Computed values

Crystal  Symmetry  System  Theory  Result
Be3 Cd1 S3 Se1  No. 38  -  PET-MAD-S 1.6 (machine-learned potential)  formation energy -0.9 eV/atom
Ti6C5S  C2/m  at 3 GPa  r2SCAN meta-GGA  volume 11 Å³/atom
Li1 Na2 P1 Se4  No. 82  -  TASK  hole mass (harmonic mean over directions) 1.057 m_e; median energy of the optical transitions 7.817 eV
LiMgIr4Sn4  Pmm2  +0.75% biaxial strain in the (001) plane  BLYP  density of states within about 0.2 eV of the Fermi level 0.440 states/eV per atom